Calculated properties

Q: What does DFT-PBE give for ordered In0.5Ga0.5Sb in P-4m2, no. 115 (m/n superlattice, m = 2, n = 2) (remark: doubtful)?
A: The G_VRH is 19.20 GPa, the Hill Young's modulus EH is 49.71 GPa, the Voigt-Reuss-Hill Poisson ratio ν_VRH is 0.294, the empirically estimated Vickers hardness is 2.900 GPa, the polycrystalline longitudinal sound velocity is 3.509 km s⁻¹ and the vt (polycrystal) is 1.895 km s⁻¹.

Q: What does PET-MAD-S 1.6 (machine-learned potential) give for ordered In0.5Al0.5As0.75Sb0.25 in C2, no. 5?
A: The G_VRH is 29.44 GPa, the Hill Young's modulus EH is 75.55 GPa and the largest normal-mode wavenumber at the simulation cell's Brillouin-zone center is 343.4 cm⁻¹.

Task: estimate the MACE-MPA-0 (machine-learned potential) result for In3GaAl2Sb3As3 in Pm, no. 6 (m/n superlattice, m = 2, n = 2).
Answer: G_VRH 22.23 GPa, Hill Young's modulus EH 58.05 GPa, Voigt-Reuss-Hill Poisson ratio ν_VRH 0.306, empirically estimated Vickers hardness 3.357 GPa, polycrystalline longitudinal sound velocity 3.999 km s⁻¹ and vt (polycrystal) 2.116 km s⁻¹

Q: What does GFN1-xTB (tight binding) give for In4AlGaN6 in Pm, no. 6 (m/n superlattice, m = 1, n = 1)?
A: The G_VRH is 34.26 GPa and the Hill Young's modulus EH is 90.28 GPa.

Task: estimate the MACE-MPA-0 (machine-learned potential) result for MgCu2Si in P6_3/mmc, no. 194.
Answer: G_VRH 16.02 GPa, Hill Young's modulus EH 45.41 GPa, elastic stiffness c11 127.3 GPa, elastic stiffness c12 75.55 GPa, elastic stiffness c13 38.79 GPa and elastic stiffness c33 283.0 GPa

Q: What does PET-OMAD-S (machine-learned potential) give for TaWSi2C4 in I-4, no. 82 (m/n superlattice, m = 1, n = 1)?
A: The G_VRH is 38.02 GPa, the Hill Young's modulus EH is 107.7 GPa and the largest normal-mode wavenumber at the simulation cell's Brillouin-zone center is 715.8 cm⁻¹.

Task: estimate the PET-MAD-S 1.6 (machine-learned potential) result for Li4BaNaSi2 in P21/m (2 + 2 superlattice) (remark: doubtful: it relaxed to a cell whose proportions differ from the given one's by over 8%).
Answer: G_VRH 12.64 GPa, Hill Young's modulus EH 32.23 GPa, Voigt-Reuss-Hill Poisson ratio ν_VRH 0.275, polycrystalline longitudinal sound velocity 4.256 km s⁻¹, vt (polycrystal) 2.371 km s⁻¹ and θD from elastic constants 278.2 K

Q: What does PET-MAD-S 1.6 (machine-learned potential) give for ordered InAs0.25P0.25Sb0.5 in P222, no. 16 (m/n superlattice, m = 3, n = 3)?
A: The G_VRH is 22.95 GPa and the Hill Young's modulus EH is 59.82 GPa.

Task: estimate the MACE-MPA-0 (machine-learned potential) result for Fe4CoCuNi2 in P4/mmm (1 + 1 superlattice).
Answer: G_VRH 61.26 GPa, Hill Young's modulus EH 163.5 GPa, elastic stiffness c11 281.3 GPa, elastic stiffness c12 63.20 GPa, elastic stiffness c13 135.2 GPa and elastic stiffness c33 258.1 GPa

Task: estimate the PET-OMAD-S (machine-learned potential) result for Hf2Zr2CN3 in Cm, no. 8 (m/n superlattice, m = 4, n = 4).
Answer: G_VRH 150.5 GPa, Hill Young's modulus EH 373.9 GPa, Voigt-Reuss-Hill Poisson ratio ν_VRH 0.242, polycrystalline longitudinal sound velocity 6.509 km s⁻¹, vt (polycrystal) 3.796 km s⁻¹ and θD from elastic constants 550.7 K

Q: What does MACE-MPA-0 (machine-learned potential) give for PdFe2 in I4/mmm, no. 139?
A: The G_VRH is 50.55 GPa, the Hill Young's modulus EH is 135.7 GPa, the largest normal-mode wavenumber at the simulation cell's Brillouin-zone center is 218.6 cm⁻¹, the Voigt-Reuss-Hill Poisson ratio ν_VRH is 0.342, the polycrystalline longitudinal sound velocity is 4.845 km s⁻¹ and the vt (polycrystal) is 2.372 km s⁻¹.

Task: estimate the PET-MAD-S 1.6 (machine-learned potential) result for GeNbCSn in P3m1, no. 156 (remark: doubtful: it relaxed to a cell whose proportions differ from the given one's by over 8%).
Answer: G_VRH 22.95 GPa, Hill Young's modulus EH 63.32 GPa, elastic stiffness c11 99.06 GPa, elastic stiffness c12 58.44 GPa, elastic stiffness c13 102.2 GPa and elastic stiffness c33 208.1 GPa

Q: What does MACE-MPA-0 (machine-learned potential) give for Fe4NiPtB6 in Amm2 (1 + 1 superlattice) (remark: doubtful: it relaxed to a cell whose proportions differ from the given one's by over 8%)?
A: The G_VRH is 95.81 GPa, the Hill Young's modulus EH is 254.3 GPa and the largest normal-mode wavenumber at the simulation cell's Brillouin-zone center is 724.5 cm⁻¹.

Task: estimate the MACE-MPA-0 (machine-learned potential) result for AuAgInSn in P2/m, no. 10 (m/n superlattice, m = 2, n = 2) (remark: doubtful: it relaxed to a cell whose proportions differ from the given one's by over 8%).
Answer: G_VRH 8.37 GPa and Hill Young's modulus EH 23.67 GPa

Task: estimate the PET-OMat-S (machine-learned potential) result for V3Mn3SnPb in P-6m2, no. 187 (m/n superlattice, m = 1, n = 1).
Answer: G_VRH 54.29 GPa, Hill Young's modulus EH 138.6 GPa, elastic stiffness c11 157.3 GPa, elastic stiffness c12 69.42 GPa, elastic stiffness c13 63.75 GPa and elastic stiffness c33 233.6 GPa

Q: What does PET-OMat-S (machine-learned potential) give for Mg2Cu2SnSb in P-4m2, no. 115 (m/n superlattice, m = 1, n = 1)?
A: The G_VRH is 32.70 GPa, the Hill Young's modulus EH is 84.29 GPa, the Voigt-Reuss-Hill Poisson ratio ν_VRH is 0.289, the polycrystalline longitudinal sound velocity is 4.385 km s⁻¹, the vt (polycrystal) is 2.390 km s⁻¹ and the θD from elastic constants is 291.8 K.

Task: estimate the PET-OMAD-S (machine-learned potential) result for ordered Rb0.5K0.5Cl in P4/mmm, no. 123 (m/n superlattice, m = 1, n = 1).
Answer: G_VRH 10.88 GPa, Hill Young's modulus EH 27.72 GPa, Voigt-Reuss-Hill Poisson ratio ν_VRH 0.274, polycrystalline longitudinal sound velocity 3.457 km s⁻¹, vt (polycrystal) 1.928 km s⁻¹ and θD from elastic constants 211.2 K
Experiment gives Rb0.5K0.5Cl (alloy, rock salt, Fm-3m) a shear modulus of 8.34 GPa (300 K, Hill average from single-crystal constants, resonance), a Poisson's ratio of 0.288 (300 K, Hill average from single-crystal constants, resonance), a longitudinal speed of sound of 3.393 km/s (300 K, Hill average from single-crystal constants, resonance), a transverse speed of sound of 1.851 km/s (300 K, Hill average from single-crystal constants, resonance) and a Debye temperature of 191 K (300 K, from elastic constants, Hill average from single-crystal constants, resonance).

Q: What does PET-OMat-S (machine-learned potential) give for PdPtAu2 in P-6m2, no. 187 (m/n superlattice, m = 1, n = 1)?
A: The G_VRH is 36.09 GPa, the Hill Young's modulus EH is 101.0 GPa, the elastic stiffness c11 is 234.7 GPa, the elastic stiffness c12 is 149.9 GPa, the elastic stiffness c13 is 123.0 GPa and the elastic stiffness c33 is 237.6 GPa.

Task: estimate the SevenNet-0 (machine-learned potential) result for B2TaNbO8 in Pmma (2 + 2 superlattice).
Answer: G_VRH 138.6 GPa, Hill Young's modulus EH 350.4 GPa, Voigt-Reuss-Hill Poisson ratio ν_VRH 0.264, polycrystalline longitudinal sound velocity 8.217 km s⁻¹, vt (polycrystal) 4.653 km s⁻¹ and θD from elastic constants 736.5 K

Q: What does revPBE give for CuAu-ordered Ga2SbAs in P-4m2 (1 + 1 superlattice) (remark: doubtful)?
A: The G_VRH is 30.15 GPa, the Hill Young's modulus EH is 75.09 GPa, the Voigt-Reuss-Hill Poisson ratio ν_VRH is 0.245, the empirically estimated Vickers hardness is 4.552 GPa, the polycrystalline longitudinal sound velocity is 4.198 km s⁻¹ and the vt (polycrystal) is 2.438 km s⁻¹.

Q: What does GFN1-xTB (tight binding) give for Pb3CdSe4 in C2/m, no. 12?
A: The G_VRH is 27.26 GPa, the Hill Young's modulus EH is 72.63 GPa, the largest normal-mode wavenumber at the simulation cell's Brillouin-zone center is 176.7 cm⁻¹, the Voigt-Reuss-Hill Poisson ratio ν_VRH is 0.332, the polycrystalline longitudinal sound velocity is 3.568 km s⁻¹ and the vt (polycrystal) is 1.789 km s⁻¹.

Q: What does EAM (force field) give for PtAg2Au2 in P2/m, no. 10 (m/n superlattice, m = 1, n = 1)?
A: The G_VRH is 36.60 GPa, the Hill Young's modulus EH is 101.6 GPa, the Voigt-Reuss-Hill Poisson ratio ν_VRH is 0.388, the polycrystalline longitudinal sound velocity is 3.494 km s⁻¹, the vt (polycrystal) is 1.494 km s⁻¹ and the θD from elastic constants is 198.2 K.

Task: estimate the PET-OMAD-S+D3(BJ) (machine-learned potential) result for Ti2Pt2SiGe in P-4m2 (1 + 1 superlattice).
Answer: G_VRH 67.34 GPa, Hill Young's modulus EH 179.8 GPa, Voigt-Reuss-Hill Poisson ratio ν_VRH 0.335, polycrystalline longitudinal sound velocity 5.245 km s⁻¹, vt (polycrystal) 2.611 km s⁻¹ and θD from elastic constants 343.1 K

Q: What does MACE-MPA-0 (machine-learned potential) give for ordered TaZrSi1.5Ge0.5 in Pm, no. 6 (remark: doubtful: it relaxed to a cell whose proportions differ from the given one's by over 8%)?
A: The G_VRH is 62.43 GPa, the Hill Young's modulus EH is 160.4 GPa, the largest normal-mode wavenumber at the simulation cell's Brillouin-zone center is 313.2 cm⁻¹, the Voigt-Reuss-Hill Poisson ratio ν_VRH is 0.285, the polycrystalline longitudinal sound velocity is 4.971 km s⁻¹ and the vt (polycrystal) is 2.726 km s⁻¹.